Calculated properties

| compound | case | method | remark | binding energy of H referenced to interstitial H (4.3 Å into the amorphous Si4O5N2), Fermi energy at mid-gap of Si, positive = bound [eV] | H passivation (binding) energy vs. interstitial H at 4.3 Å depth in amorphous Si4O5N2, EC − EF = 0 in Si, positive if bound [eV] |
|---|---|---|---|---|---|
| O vacancy with added H near the Si4O5N2/Si(001) interface | in the amorphous Si4O5N2, 4.7 Å away from interface 1 | r2SCAN meta-GGA | one site in one model; not checked against measurements | 2.07 | 1.69 |